At the r²SCAN+SOC level, Sb substituting for Sn in Zr6IrSn2 [P-62m] (1 in 6) shows a substitution energy of -0.67 eV.